Simulation summary

We ran RPBE//rev-vdW-DF2 on the reaction Al(N(CH3)2)F2* → Al(N(CH3)2)F* + F* on Al-terminated D023-ZrAl3(110) and found that its activation barrier from the adsorbed reactant is 0.41 eV and its energy of the transition state relative to the gas-phase reactant is -1.27 eV.
When the reaction tmm* → CH2C(CH)CH2* + H* on Al/Ru-terminated RuAl(110) (tmm: trimethylenemethane) is calculated with optB88-vdW//rev-vdW-DF2 (remark: the same calculation in rev-vdW-DF2 missed its lab check), the activation barrier from the adsorbed reactant is 0.61 eV.